Pd36B7 (space group C2) by r²SCAN (remark: the magnetic order is undecided) => largest atomic moment 0.27 μB, magnetisation 0.03 T, size of the spin polarisation at Fermi level 26 %, lead of parallel spins over the best other order 0.0 meV per magnetic atom
ZnF$_{2}$·H$_{2}$O (space group Cmcm) by r²SCAN => net moment 0.0 μB per atom
Cd2RuCl6 (space group C2/m), interstitial H by the study of a defect (r2SCAN+rVV10, against HSE06's band edges) => defect's formation energy in mid-gap, under the growth that favours it 1.86 eV
PdPt$_{3}$Pb$_{4}$(10-10) (space group P-3m1) by r²SCAN => surface energy 0.7 J/m²